## RbKLa₂Te₄ (No. 12), uniaxial strain ε = +1% along [001]
DFT (PBE) results
energy difference ΔE with respect to the unstrained lattice: 0.435 meV/atom
uniaxial stress σ (positive in tension): 0.356 GPa

## Hf₄TiC₅ (No. 71), +0.8% biaxial strain parallel to (100)
MACE-MPA-0 (machine-learned potential) results
energy difference ΔE with respect to the unstrained lattice: 2.836 meV/atom
average in-plane stress (tensile positive): 4.614 GPa

## In₄Ga₃As₇ (No. 160), -3% equibiaxial strain in (0001), other strain components zero
DFT (r2SCAN) results
energy difference ΔE with respect to the unstrained lattice: 23.55 meV/atom
average in-plane stress (tensile positive): -5.173 GPa

## Mg₃ZnO₄ (No. 47), uniaxial strain ε = -2% along [100]
PET-MAD-S 1.6 (machine-learned potential) results
energy difference ΔE with respect to the unstrained lattice: 3.698 meV/atom
uniaxial stress σ (positive in tension): -6.404 GPa

## InGaSb₂ (No. 156), +1% biaxial strain parallel to (0001)
rSCAN results
energy difference ΔE with respect to the unstrained lattice: 1.918 meV/atom
average in-plane stress (tensile positive): 0.996 GPa

## cubic BaSnO₃, -1.2% biaxial strain parallel to (110)
DFT (PBE) results
energy difference ΔE with respect to the unstrained lattice: 4.099 meV/atom
average in-plane stress (tensile positive): -3.666 GPa

## NiAuSn₈ (No. 21), +1.2% biaxial strain parallel to (100)
SevenNet-l3i5 (machine-learned potential) results
energy difference ΔE with respect to the unstrained lattice: 1.014 meV/atom
average in-plane stress (tensile positive): 0.541 GPa

## Ba3Ti2SnO9 (Cmmm), -3% biaxial strain in the (001) plane, other dimensions held
rigid-ion Morse (force field) results
energy difference ΔE with respect to the unstrained lattice: 29.96 meV/atom
average in-plane stress (tensile positive): -13.17 GPa

## AlB₃Sb₄ (No. 215), +6.75% shear, axes [001] and [110]
RPBE+D3(BJ) results
remark: doubtful: it includes the strain energy of another functional's geometry
energy difference ΔE with respect to the unstrained lattice: 16.35 meV/atom

## Na2V3S6Te (P-62m), +3.38% shear strain between [0001] and [1-100]
PET-OMat-S (machine-learned potential) results
energy difference ΔE with respect to the unstrained lattice: 0.456 meV/atom
shear stress τ: 0.202 GPa

## ZnTe, uniaxial strain ε = +3% along [110]
PBE+D3(BJ) results
energy difference ΔE with respect to the unstrained lattice: 4.218 meV/atom
uniaxial stress σ (positive in tension): 1.710 GPa

## spinel ZnIn2O4 (Fd-3m), -2.4% uniaxial strain along [001]
DFT (PBE) results
energy difference ΔE with respect to the unstrained lattice: 2.989 meV/atom
uniaxial stress σ (positive in tension): -2.826 GPa

## ScGe₂SbS₅, 2D form, ε_biax = -1% in plane
PET-MAD-S 1.6 (machine-learned potential) results
energy difference ΔE with respect to the unstrained lattice: 1.418 meV/atom
average in-plane stress (tensile positive): -1.639 N/m

## Ge2NCl, sheet, +1% biaxial strain in its plane
DFT (PBE) results
energy difference ΔE with respect to the unstrained lattice: 0.290 meV/atom
average in-plane stress (tensile positive): 0.385 N/m

## CsCdBr₃ (No. 194), uniaxial strain ε = +2% along [112̄0]
PET-OMAD-S (machine-learned potential) results
energy difference ΔE with respect to the unstrained lattice: 0.840 meV/atom
uniaxial stress σ (positive in tension): 0.384 GPa

## HfZr₂TiN₄ (No. 25), uniaxial strain ε = -0.75% along [100]
PET-MAD-S 1.6 (machine-learned potential) results
energy difference ΔE with respect to the unstrained lattice: 0.598 meV/atom
uniaxial stress σ (positive in tension): -2.244 GPa